First-principles data

- Li₂Co₃SbO₈ in R3̄m: r2SCAN+U magnetic moment 0.00 μB per atom
- GdCu2I5 in C2/c: r²SCAN magnetic moment 0.88 μB per atom
- Sc₄SiSb₂ in I4/mcm: PBE magnetic moment 0.00 μB per atom
- Sc₂BCl in R3̄m: r2SCAN+rVV10 magnetic moment 0.00 μB per atom
- Th₆Ni₅Bi₅Sb₃ in P1: r²SCAN magnetic moment 0.00 μB per atom
- PtBr₄ in Fdd2: HSE06+D3 magnetic moment 0.00 μB per atom
- Rb₃Cr₄O₁₂ in R3: r2SCAN+U magnetic moment 0.00 μB per atom
- Li₂Mn₃Te₄ in P3̄m1: r2SCAN+rVV10 magnetic moment 0.00 μB per atom
- Li₅Mn₂BiP₂ in I4/mmm: r²SCAN magnetic moment 0.00 μB per atom
- ZrSi in Fm3̄m: PBE magnetic moment 0.00 μB per atom
- RuIrZn₂ in R3̄m: r²SCAN magnetic moment 0.00 μB per atom
- NaSbS₂ in C2/m: r²SCAN magnetic moment 0.00 μB per atom